Calculations on monoclinic TlInTe (P2₁/c, monoclinic) with Boltzmann equation in r²SCAN+rVV10 yield an average frequency-normalised phonon linewidth at 300 K (Boltzmann transport, r2SCAN) of 7.85 %.
With Boltzmann equation in r²SCAN, we obtain for monoclinic thallium(III) selenide (Cc, monoclinic) (temperature: 300) an average frequency-normalised phonon linewidth at 300 K (Boltzmann transport, r2SCAN) of 14.90 %.
Calculations on PbHg2O4 (Pbam) (temperature: 300) with Boltzmann equation in r²SCAN yield an average frequency-normalised phonon linewidth at 300 K (Boltzmann transport, r2SCAN) of 5.48 % and a fraction of the phonon thermal conductivity carried by interband tunneling at 300 K (r2SCAN BTE) of 19.59 %.
Calculations on nitratine (NaNO3) (R-3c) with Boltzmann equation in r²SCAN+rVV10 yield an average frequency-normalised phonon linewidth at 300 K (Boltzmann transport, r2SCAN) of 17.30 %.
Calculations on In2Te (P-3m1) with Boltzmann equation in r²SCAN+rVV10 yield an average frequency-normalised phonon linewidth at 300 K (Boltzmann transport, r2SCAN) of 6.50 %.
With Boltzmann equation in r²SCAN+rVV10, we obtain for rhombohedral InGeTe (R3̄m, rhombohedral) (temperature: 300, grain: 1) an average frequency-normalised phonon linewidth at 300 K (Boltzmann transport, r2SCAN) of 0.55 % and a fraction of the phonon thermal conductivity carried by interband tunneling at 300 K (r2SCAN BTE) of 0.30 %.
With Boltzmann equation in r²SCAN+rVV10, we obtain for rhombohedral Sn₈Te₇Se (R3m, rhombohedral) an average frequency-normalised phonon linewidth at 300 K (Boltzmann transport, r2SCAN) of 3.35 %.
With Boltzmann equation in r²SCAN+rVV10, we obtain for MgHg4Te5 (I-4m2) an average frequency-normalised phonon linewidth at 300 K (Boltzmann transport, r2SCAN) of 9.90 %.
Calculations on monoclinic lithium dichromate (C2/c, monoclinic) with Boltzmann equation in r²SCAN yield an average frequency-normalised phonon linewidth at 300 K (Boltzmann transport, r2SCAN) of 9.98 %.
Calculations on tetragonal TlGaSi₂O₆ (I4₁/a, tetragonal) (temperature: 300) with Boltzmann equation in r²SCAN yield an average frequency-normalised phonon linewidth at 300 K (Boltzmann transport, r2SCAN) of 11.36 %.
With Boltzmann equation in r²SCAN, we obtain for spinel manganese thiochromite (Fd3̄m, cubic) (temperature: 300) an average frequency-normalised phonon linewidth at 300 K (Boltzmann transport, r2SCAN) of 0.57 % and a fraction of the phonon thermal conductivity carried by interband tunneling at 300 K (r2SCAN BTE) of 1.64 %.
With Boltzmann equation in r²SCAN, we obtain for tetragonal Ba₅OS₄ (I4, tetragonal) an average frequency-normalised phonon linewidth at 300 K (Boltzmann transport, r2SCAN) of 32.14 %.
Calculations on monoclinic Ti₉SnO₂₀ (C2/m, monoclinic) with Boltzmann equation in r²SCAN yield an average frequency-normalised phonon linewidth at 300 K (Boltzmann transport, r2SCAN) of 16.43 %.
Calculations on monoclinic lead scandium antimonate (C2/c, monoclinic) with Boltzmann equation in r²SCAN yield an average frequency-normalised phonon linewidth at 300 K (Boltzmann transport, r2SCAN) of 8.50 %.
Calculations on tetragonal Cu₃AlSe₄ (I4̄2m, tetragonal) (temperature: 300, grain: 1) with Boltzmann equation in r²SCAN yield an average frequency-normalised phonon linewidth at 300 K (Boltzmann transport, r2SCAN) of 1.17 % and a fraction of the phonon thermal conductivity carried by interband tunneling at 300 K (r2SCAN BTE) of 1.20 %.
With Boltzmann equation in r²SCAN, we obtain for tetragonal TbCuOSe (P4/nmm, tetragonal) an average frequency-normalised phonon linewidth at 300 K (Boltzmann transport, r2SCAN) of 13.80 %.
With Boltzmann equation in r²SCAN+rVV10, we obtain for rhombohedral thallium arsenic selenide (R3m, rhombohedral) an average frequency-normalised phonon linewidth at 300 K (Boltzmann transport, r2SCAN) of 11.76 %.
With Boltzmann equation in r²SCAN+rVV10, we obtain for rhombohedral Sb₂TeSe₂ (R3̄m, rhombohedral) an average frequency-normalised phonon linewidth at 300 K (Boltzmann transport, r2SCAN) of 25.10 %.
With Boltzmann equation in r²SCAN, we obtain for tetragonal lanthanum copper oxyselenide (P4/nmm, tetragonal) an average frequency-normalised phonon linewidth at 300 K (Boltzmann transport, r2SCAN) of 19.21 %.
With Boltzmann equation in r²SCAN, we obtain for monoclinic tricalcium uranate (P2₁/c, monoclinic) (temperature: 300) an average frequency-normalised phonon linewidth at 300 K (Boltzmann transport, r2SCAN) of 8.17 %.
Calculations on tetragonal MnSnO₄ (I4₁md, tetragonal) (temperature: 300) with Boltzmann equation in r²SCAN yield an average frequency-normalised phonon linewidth at 300 K (Boltzmann transport, r2SCAN) of 1.07 % and a fraction of the phonon thermal conductivity carried by interband tunneling at 300 K (r2SCAN BTE) of 2.19 %.
With Boltzmann equation in r²SCAN, we obtain for monoclinic Ba₂Zn₂ClF₇ (P2₁/m, monoclinic) an average frequency-normalised phonon linewidth at 300 K (Boltzmann transport, r2SCAN) of 10.00 %.
Calculations on Mg2ZnO3 (Immm) (temperature: 300) with Boltzmann equation in r²SCAN yield an average frequency-normalised phonon linewidth at 300 K (Boltzmann transport, r2SCAN) of 1.89 % and a fraction of the phonon thermal conductivity carried by interband tunneling at 300 K (r2SCAN BTE) of 3.13 %.
With Boltzmann equation in r²SCAN, we obtain for orthorhombic Sn₂IF₃ (C222₁, orthorhombic) an average frequency-normalised phonon linewidth at 300 K (Boltzmann transport, r2SCAN) of 12.40 %.